When LiAl (Fd-3m) is measured, the formation enthalpy is -13 kcal/mol, or -0.282 eV/atom (298 K). We ran PET-OMat-S (machine-learned potential) on β-LiAl (Fd-3m) and found that its formation energy is -0.2 eV/atom.